With hybrid DFT (HSE06), we obtain for Li2KAs (space group R-3m) a ΔHf of -0.67 eV/atom.

Calculations on Ga4InPAs4 (space group Cm) with vdW-DF-C09 (remark: doubtful: it includes the strain energy of another functional's geometry) yield a ΔHf of -0.29 eV/atom.

Calculations on thorium(IV) phosphide (Th3P4) (space group R-3m) with optB86b-vdW (remark: doubtful: it relaxed to a cell whose proportions differ from the given one's by over 8%) yield a ΔHf of -1.21 eV/atom. Experimentally, Th3P4 (I-43d) has a formation enthalpy of -1140.2 kJ/mol (298 K).

Calculations on AlW3Zr2 (space group R-3m) with hybrid DFT (HSE06) (remark: doubtful: it includes the strain energy of another functional's geometry) yield a ΔHf of -0.14 eV/atom.

With hybrid DFT (HSE06), we obtain for Ta2BiInO8 (space group P-1) a ΔHf of -2.32 eV/atom.

Calculations on WSnZn2Mg2O8 (space group C2/m) with DFT (r2SCAN) yield a ΔHf of -2.07 eV/atom.

With r2SCAN-L, we obtain for NbTaAu5AgS8 (space group P-4m2) a ΔHf of -0.41 eV/atom.

With DFT (PBEsol), we obtain for Sn2Ge2SSe3 (space group R3m) (remark: doubtful: it relaxed to a cell whose proportions differ from the given one's by over 8%) a ΔHf of -0.34 eV/atom.

Calculations on AgLaTe (space group P4/nmm) with WC (remark: doubtful: it includes the strain energy of another functional's geometry) yield a ΔHf of -0.85 eV/atom.

Calculations on Sr2CdO3 (space group P-3m1) with DFT (PBEsol) yield a ΔHf of -2.24 eV/atom.

With RPA@r2SCAN, we obtain for AlTlS2 (space group I-4m2) a ΔHf of -1.12 eV/atom.

Calculations on ZnAu2MgBa (space group I-4m2) with DFT (r2SCAN) yield a ΔHf of -0.60 eV/atom.